DFT results

[r2SCAN+rVV10] SrPd2As2 (No. 139), strontium-site lanthanum (LaSr), 1 out of 5 (remark: doubtful: it includes the strain energy of another functional's geometry): substitution energy = -0.76 eV
[r2SCAN+D4] willemite-II Si3N4, nitrogen-site carbon (CN), 1 out of 16 (remark: doubtful: it includes the strain energy of another functional's geometry): substitution energy = 3.29 eV